First-principles data

## Ca$_2$MgN$_6$C$_6$O$_6$ (R$\bar{3}$)
MACE-MPA-0 (machine-learned potential) results
average volume per atom: 10.4 Å³/atom

## SrMgAsO4F (C2/c)
DFT-r2SCAN results
E$_f$: -2.74 eV per atom